| compound | system | theory | remark | result |
|---|---|---|---|---|
| an isolated pair of neutral Co and Se atoms | lowest electronic state found, relative to the separate atoms | scalar-relativistic r2SCAN | not checked against measurements | pair potential V(r) at r = 0.25 Å 9478.6 eV; pair potential V(r) at r = 0.3 Å 6224.2 eV; pair potential V(r) at r = 0.35 Å 4189.5 eV; pair potential V(r) at r = 0.4 Å 2837.4 eV; pair potential V(r) at r = 0.45 Å 1992.4 eV; pair potential V(r) at r = 0.5 Å 1448.5 eV |
| single gas-phase pair of neutral Cs and Au atoms | lowest-energy state found, with respect to the isolated atoms | scalar-relativistic Hartree-Fock | not checked against measurements | pair potential V(r) at r = 0.9 Å 579.9 eV; pair potential V(r) at r = 1 Å 366.9 eV; pair potential V(r) at r = 1.1 Å 233.6 eV; pair potential V(r) at r = 1.2 Å 150.6 eV; pair potential V(r) at r = 1.3 Å 98.35 eV; pair potential V(r) at r = 1.4 Å 65.01 eV |
| single gas-phase pair of neutral B and Ba atoms | lowest-energy state found, with respect to the isolated atoms | scalar-relativistic PBE0 | not checked against measurements | pair potential V(r) at r = 1 Å 62.92 eV; pair potential V(r) at r = 1.1 Å 41.34 eV; pair potential V(r) at r = 1.2 Å 26.83 eV; pair potential V(r) at r = 1.3 Å 17.35 eV; pair potential V(r) at r = 1.4 Å 11.21 eV; pair potential V(r) at r = 1.5 Å 7.131 eV |
| single gas-phase pair of neutral Li and F atoms | lowest-energy state found, with respect to the isolated atoms | scalar-relativistic Hartree-Fock | not checked against measurements | pair potential V(r) at r = 0.25 Å 434.6 eV; pair potential V(r) at r = 0.3 Å 286.4 eV; pair potential V(r) at r = 0.35 Å 197.3 eV; pair potential V(r) at r = 0.4 Å 141.9 eV; pair potential V(r) at r = 0.45 Å 106.5 eV; pair potential V(r) at r = 0.5 Å 83.22 eV |
| single gas-phase pair of neutral Fe and Rh atoms | lowest-energy state found, with respect to the isolated atoms | scalar-relativistic Hartree-Fock | not checked against measurements | pair potential V(r) at r = 1.2 Å 45.61 eV; pair potential V(r) at r = 1.3 Å 30.89 eV; pair potential V(r) at r = 1.4 Å 20.75 eV; pair potential V(r) at r = 1.5 Å 14.20 eV; pair potential V(r) at r = 1.6 Å 9.799 eV; pair potential V(r) at r = 1.8 Å 4.499 eV |
| single gas-phase pair of neutral He and W atoms | lowest-energy state found, with respect to the isolated atoms | scalar-relativistic MP2 | not checked against measurements; lacks spin-orbit coupling, which matters here | pair potential V(r) at r = 0.6 Å 140.8 eV; pair potential V(r) at r = 0.7 Å 83.36 eV; pair potential V(r) at r = 0.8 Å 51.38 eV; pair potential V(r) at r = 0.9 Å 32.47 eV; pair potential V(r) at r = 1 Å 20.73 eV; pair potential V(r) at r = 1.1 Å 13.17 eV |
| single gas-phase pair of neutral K and Hg atoms | lowest-energy state found, with respect to the isolated atoms | scalar-relativistic r2SCAN | not checked against measurements | pair potential V(r) at r = 2.2 Å 2.894 eV; pair potential V(r) at r = 2.4 Å 1.543 eV; pair potential V(r) at r = 2.6 Å 0.770 eV; pair potential V(r) at r = 2.8 Å 0.333 eV; pair potential V(r) at r = 3 Å 0.093 eV; pair potential V(r) at r = 3.25 Å -0.052 eV |
| neutral Co atom interacting with a second neutral Co atom in vacuum | lowest-energy state found, with respect to the isolated atoms | scalar-relativistic PBE0 | not checked against measurements | pair potential V(r) at r = 0.6 Å 588.2 eV; pair potential V(r) at r = 0.7 Å 322.0 eV; pair potential V(r) at r = 0.8 Å 185.1 eV; pair potential V(r) at r = 0.9 Å 108.6 eV; pair potential V(r) at r = 1 Å 64.41 eV; pair potential V(r) at r = 1.1 Å 37.85 eV |
| single gas-phase pair of neutral P and K atoms | lowest-energy state found, with respect to the isolated atoms | scalar-relativistic CCSD(T) | not checked against measurements | pair potential V(r) at r = 1.2 Å 35.17 eV; pair potential V(r) at r = 1.3 Å 23.23 eV; pair potential V(r) at r = 1.4 Å 15.65 eV; pair potential V(r) at r = 1.5 Å 10.77 eV; pair potential V(r) at r = 1.6 Å 7.577 eV; pair potential V(r) at r = 1.8 Å 3.927 eV |
| single gas-phase pair of neutral Al and Cu atoms | lowest-energy state found, with respect to the isolated atoms | scalar-relativistic MP2 | not checked against measurements | pair potential V(r) at r = 0.5 Å 744.0 eV; pair potential V(r) at r = 0.6 Å 430.6 eV; pair potential V(r) at r = 0.7 Å 259.1 eV; pair potential V(r) at r = 0.8 Å 152.3 eV; pair potential V(r) at r = 0.9 Å 89.78 eV; pair potential V(r) at r = 1 Å 54.55 eV |
| single gas-phase pair of neutral Ni and Sn atoms | lowest-energy state found, with respect to the isolated atoms | scalar-relativistic MP2 | not checked against measurements | pair potential V(r) at r = 0.8 Å 395.1 eV; pair potential V(r) at r = 0.9 Å 248.8 eV; pair potential V(r) at r = 1 Å 157.5 eV; pair potential V(r) at r = 1.1 Å 98.06 eV; pair potential V(r) at r = 1.2 Å 59.87 eV; pair potential V(r) at r = 1.3 Å 36.55 eV |
| single gas-phase pair of neutral Fe and Ba atoms | lowest-energy state found, with respect to the isolated atoms | scalar-relativistic MP2 | not checked against measurements; far from CCSD(T), as second order isn't enough | pair potential V(r) at r = 1.3 Å 30.57 eV; pair potential V(r) at r = 1.4 Å 16.29 eV; pair potential V(r) at r = 1.5 Å 6.866 eV; pair potential V(r) at r = 1.6 Å 1.050 eV; pair potential V(r) at r = 1.8 Å -0.396 eV |
| single gas-phase pair of neutral As and Ta atoms | lowest-energy state found, with respect to the isolated atoms | scalar-relativistic PBE0 | not checked against measurements; lacks spin-orbit coupling, which matters here | pair potential V(r) at r = 1 Å 184.8 eV; pair potential V(r) at r = 1.1 Å 117.1 eV; pair potential V(r) at r = 1.2 Å 74.71 eV; pair potential V(r) at r = 1.3 Å 47.80 eV; pair potential V(r) at r = 1.4 Å 30.12 eV; pair potential V(r) at r = 1.5 Å 18.60 eV |
| single gas-phase pair of neutral Na and Mn atoms | lowest-energy state found, with respect to the isolated atoms | scalar-relativistic Hartree-Fock | not checked against measurements | pair potential V(r) at r = 0.15 Å 9546.7 eV; pair potential V(r) at r = 0.2 Å 5434.6 eV; pair potential V(r) at r = 0.25 Å 3409.4 eV; pair potential V(r) at r = 0.3 Å 2310.1 eV; pair potential V(r) at r = 0.35 Å 1602.6 eV; pair potential V(r) at r = 0.4 Å 1105.7 eV |
| single gas-phase pair of neutral K and I atoms | lowest-energy state found, with respect to the isolated atoms | scalar-relativistic Hartree-Fock | not checked against measurements | pair potential V(r) at r = 2 Å 6.158 eV; pair potential V(r) at r = 2.2 Å 1.919 eV; pair potential V(r) at r = 2.4 Å -0.473 eV; pair potential V(r) at r = 2.6 Å -1.748 eV |
| single gas-phase pair of neutral Ne and Sb atoms | lowest-energy state found, with respect to the isolated atoms | scalar-relativistic r2SCAN | not checked against measurements | pair potential V(r) at r = 0.2 Å 9261.3 eV; pair potential V(r) at r = 0.25 Å 5700.9 eV; pair potential V(r) at r = 0.3 Å 3762.8 eV; pair potential V(r) at r = 0.35 Å 2625.4 eV; pair potential V(r) at r = 0.4 Å 1882.7 eV; pair potential V(r) at r = 0.45 Å 1362.9 eV |
| an isolated pair of neutral O and Pb atoms | lowest electronic state found, relative to the separate atoms | scalar-relativistic MP2 | not checked against measurements | pair potential V(r) at r = 0.35 Å 2798.2 eV; pair potential V(r) at r = 0.4 Å 1964.8 eV; pair potential V(r) at r = 0.45 Å 1419.1 eV; pair potential V(r) at r = 0.5 Å 1042.8 eV; pair potential V(r) at r = 0.6 Å 582.8 eV; pair potential V(r) at r = 0.7 Å 339.9 eV |
| single gas-phase pair of neutral Mo and Xe atoms | lowest-energy state found, with respect to the isolated atoms | scalar-relativistic LDA | not checked against measurements | pair potential V(r) at r = 2.4 Å 1.037 eV; pair potential V(r) at r = 2.6 Å 0.329 eV; pair potential V(r) at r = 2.8 Å 0.024 eV; pair potential V(r) at r = 3 Å -0.098 eV; pair potential V(r) at r = 3.25 Å -0.140 eV; pair potential V(r) at r = 3.5 Å -0.135 eV |
| single gas-phase pair of neutral Cr and W atoms | lowest-energy state found, with respect to the isolated atoms | scalar-relativistic PBE0 | not checked against measurements | pair potential V(r) at r = 0.7 Å 661.8 eV; pair potential V(r) at r = 0.8 Å 368.4 eV; pair potential V(r) at r = 0.9 Å 209.4 eV |
| single gas-phase pair of neutral Cu and W atoms | lowest-energy state found, with respect to the isolated atoms | scalar-relativistic PBE0 | not checked against measurements; lacks spin-orbit coupling, which matters here | pair potential V(r) at r = 1.6 Å 7.789 eV; pair potential V(r) at r = 1.8 Å 2.062 eV; pair potential V(r) at r = 2 Å -0.418 eV; pair potential V(r) at r = 2.2 Å -1.407 eV |
| single gas-phase pair of neutral Al and Os atoms | lowest-energy state found, with respect to the isolated atoms | scalar-relativistic LDA | not checked against measurements | pair potential V(r) at r = 0.25 Å 9262.9 eV; pair potential V(r) at r = 0.3 Å 5898.8 eV; pair potential V(r) at r = 0.35 Å 3951.7 eV; pair potential V(r) at r = 0.4 Å 2751.0 eV; pair potential V(r) at r = 0.45 Å 1959.7 eV; pair potential V(r) at r = 0.5 Å 1415.2 eV |
| single gas-phase pair of neutral P and Re atoms | lowest-energy state found, with respect to the isolated atoms | scalar-relativistic ωB97M-V | not checked against measurements | pair potential V(r) at r = 0.6 Å 863.7 eV; pair potential V(r) at r = 0.7 Å 510.5 eV; pair potential V(r) at r = 0.8 Å 314.2 eV |
| single gas-phase pair of neutral He and Hf atoms | lowest-energy state found, with respect to the isolated atoms | scalar-relativistic Hartree-Fock | not checked against measurements | pair potential V(r) at r = 0.1 Å 8955.3 eV; pair potential V(r) at r = 0.125 Å 6133.5 eV; pair potential V(r) at r = 0.15 Å 4397.9 eV; pair potential V(r) at r = 0.2 Å 2445.0 eV; pair potential V(r) at r = 0.25 Å 1476.6 eV; pair potential V(r) at r = 0.3 Å 957.9 eV |
| an isolated pair of neutral K and Sc atoms | lowest electronic state found, relative to the separate atoms | scalar-relativistic LDA | not checked against measurements | pair potential V(r) at r = 1.1 Å 59.18 eV; pair potential V(r) at r = 1.2 Å 40.65 eV; pair potential V(r) at r = 1.3 Å 28.01 eV; pair potential V(r) at r = 1.4 Å 19.24 eV; pair potential V(r) at r = 1.5 Å 13.12 eV; pair potential V(r) at r = 1.6 Å 8.874 eV |